DFT results

[r2SCAN ΔSCF on r2SCAN+rVV10 geometries] α-cristobalite SiO2(101) with 4.9 Q³ silanols/nm², O atom (in CHCoO2; bonded to C and Co; one of 2 alike) of the adsorbed product of the step O-Co(C5H5)* + HCOOH → O-Co(O2CH)* + CpH (earlier: CoCp2 binds at O-H and loses Cp as CpH), coverage 0.61 per nm² (remark: its lab check passed, but had no case like this; the product may have lower forms): core-level O 1s binding energy (from the vacuum level of the adsorbate-free surface, calibrated to one measured line) = 538.11 eV, core-level O 1s binding-energy shift (relative to the substrate's own line) = 0.13 eV, initial-state part of the O 1s shift (relative to the substrate's own line) = 0.15 eV, final-state (screening) part of the O 1s shift (relative to the substrate's own line) = -0.02 eV
[HSE06 ΔSCF on r2SCAN+rVV10 geometries] hydroxylated monoclinic HfO2(-111), with 2.3 terminal OH, 2.3 bridging OH and 2.3 H2O per nm², O atom (in C5HF6O2; bonded to C, and to Hf of the surface) of reacted hexafluoroacetylacetone (enol) (split into C5HF6O2 (on Hf) and H (on O)), coverage 0.76 per nm² (remark: its lab check passed, but had no case like this; other products may be lower): core-level O 1s binding energy (from the vacuum level of the adsorbate-free surface, calibrated to one measured line) = 536.92 eV, core-level O 1s binding-energy shift (relative to the substrate's own line) = 2.19 eV
[PBEsol ΔSCF on r2SCAN+rVV10 geometries] OH-terminated m-ZrO2(-111) (4.5 bridging OH nm⁻²), surface O atom (bonded to 3 Zr, and to Mg of the adsorbate; 0.8 Å below the adsorbate-free surface's top heavy atom) beside intact adsorbed MgCp2, coverage 0.75 per nm² (remark: its lab check passed, but had no case like this; partly dissociated, with a bond stretched by over 18%; a bond of the surface opens): core-level O 1s binding energy (from the vacuum level of the adsorbate-free surface, calibrated to one measured line) = 534.59 eV, core-level O 1s binding-energy shift (relative to the substrate's own line) = -0.24 eV